First-principles data

According to Stillinger-Weber (force field), monoclinic Zn₄SeS₃ (space group Cm) has a volume of 20.7 Å³ per atom.
According to DFT-LDA, P_{C} in tetragonal CsCuC₂ (space group P4₂/mmc) (1/16 substitution) has a net spin moment of the cell of 0.943 μB and a largest spin moment on one atom of 0.188 μB.
According to DFT-LDA, MoW2Mn6Si3 (space group C2/m) (remark: doubtful: it includes the strain energy of another functional's geometry) has an energy of mixing from WMn2Si and MoMn2Si in the P4/mmm structure of 0.304 meV/atom.
According to r²SCAN, PdSiS2Se (space group C2/m) has a computed widest gap near the Fermi level of 1.258 eV and a computed gap between filled and empty levels of 1.258 eV.
According to GGA-PBEsol, Cd_{Ge} in orthorhombic copper germanium selenide (space group Imm2) (1/5 substitution) (remark: doubtful: it relaxed to a cell whose proportions differ from the given one's by over 8%) has a density of states within about 0.4 eV of the Fermi level of 0.303 states/eV per atom.
According to HSE, v_{Zn} (q = 0) (site 2 of 2) in orthorhombic CdZn₂Te₃ (space group C222₁) (24-atom host supercell, chemical potentials taken from the elemental phases) (remark: doubtful: it includes the strain energy of another functional's geometry) has a defect formation energy of 3.30 eV.
At the r2SCAN50 level, orthorhombic Ag₂SbBS₄ (space group Pmn2₁) shows a computed widest gap near the Fermi level of 4.045 eV and a computed gap between filled and empty levels of 4.045 eV.
According to HISS, orthorhombic Sr₅MgZn₂ (space group Fmmm) (remark: doubtful: it relaxed to a cell whose proportions differ from the given one's by over 8%) has a density of states within about 0.4 eV of the Fermi level of 0.883 states/eV per atom.
At the HSE level, the (100) surface of ZnAl (space group P4/nmm) (7.0 Å film) shows a computed band gap of 0.00 eV.
According to GGA-PBEsol, hexagonal Ca₂Mg₆Y (space group P6/mmm) has a computed band gap of 0.00 eV.
According to PET-OMat-S (machine-learned potential), orthorhombic SrRhZn (space group Pnma) has an energy of formation of -0.34 eV per atom.
According to mBEEF, tetragonal CaCo₄Sn₆ (001) (space group I4̄2m) (13.9 Å thick layer) has a density of states within about 0.2 eV of the Fermi level of 0.555 states/eV per atom.
According to r2SCAN+rVV10, Pb_{Ti} (q = 0) in trigonal Ba₃Ti₂PbO₉ (space group P3̄m1) (30-atom host supercell, chemical potentials taken from the elemental phases) has a defect formation energy of 7.87 eV.
According to GGA-PBEsol, monoclinic Ti₇FeCo₅ (space group Cm) has an energy of formation of -0.36 eV per atom.
At the PET-OMat-S (machine-learned potential) level, triclinic Al₂Ga₂PAs₂Sb (space group P1) shows a shear modulus (Hill average) of 37.73 GPa, a Young's modulus (Hill average) of 93.92 GPa, a highest zone-centre vibration of the computed cell of 385.1 cm⁻¹, an energy of mixing from Ga4PAs2Sb and Al4PAs2Sb in the I-4 structure of 0.914 meV/atom, a Poisson's ratio (Hill average) of 0.245 and a Vickers hardness (empirical estimate) of 5.697 GPa.
At the GGA-PBEsol level, tetragonal Sc₂TiRh₃ (101) (space group P4/mmm) (11.9 Å thick layer) shows a density of states within about 0.2 eV of the Fermi level of 0.778 states/eV per atom.
At the GGA-PBEsol level, a neutral Li interstitial in Cd2Zn2Se3Te (space group Pm) (32-atom cell, from the pure elements) shows a defect formation energy of -0.09 eV.
At the PET-OMat-S (machine-learned potential) level, tetragonal HfRuPtSi₂ (space group I4̄m2) shows a volume of 15.7 Å³ per atom.
According to r2SCAN+D3(BJ), a 2D sheet of monoclinic Hf₂TaSe₃Te₃ (space group Cm) (N = 2 layers) has a density of states within about 0.2 eV of the Fermi level of 0.361 states/eV per atom.
At the N12 level, Ni_{Fe} in rhombohedral ferric oxide (space group R3̄c) (1/16 substitution) (remark: doubtful: it includes the strain energy of another functional's geometry) shows a substitution energy of 8.45 eV.
According to r²SCAN, Pd_{Se} (q = 0) in orthorhombic K₂Pd₃Se₄ (space group Fddd) (36-site supercell) (remark: doubtful: the result may have an error that comes from the set-up or the analysis) has a mean outward shift of the defect site's first shell of neighbours of -0.140 Å.
At the HSE level, rhombohedral Ru₂Te₃ (space group R3̄) shows a computed band gap of 0.00 eV.
According to GGA-PBEsol, Zn substituting for Al (site 3 of 3) in Ga2Al3BAs6 (space group Cm) (1 in 18) has a substitution energy of 0.86 eV.
At the HSE level, Cl_{S} (site 5 of 5) in trigonal Cd₄Zn₄S₅Te₃ (space group P3m1) (1/15 substitution) shows a substitution energy of 0.76 eV.